Calculated properties

hybrid DFT (HSE06) gives a W_Hf center in monoclinic HfO2 (charge -2, spin 1, about C1 symmetry, nucleus: W with 6 O at 2.03 to 2.36 Å, part of the defect and with the most spin) (remark: transition-metal guests' couplings missed their lab check; this charge is never the stable one; the orbital term is left out, and may be large; the isotropic part lacks core polarization; in a test radical the isotropic part was over 25% off the all-electron value) a dipolar hyperfine constant T(¹⁸³W) (A∥ = A_iso + 2T) of 6.77 MHz.

hybrid DFT (HSE06) predicts that a W_i center in 4H-SiC (4H polytype, charge +3, spin 1/2, about Cs symmetry, nucleus: W with 6 C at 1.98 to 2.48 Å and 5 Si at 2.25 to 2.50 Å, part of the defect and with the most spin) (remark: transition-metal guests' couplings missed their lab check; the orbital term is left out, and may be large; the isotropic part lacks core polarization; in a test radical the isotropic part was over 25% off the all-electron value) has a dipolar hyperfine constant T(¹⁸³W) (A∥ = A_iso + 2T) of -16.7 MHz.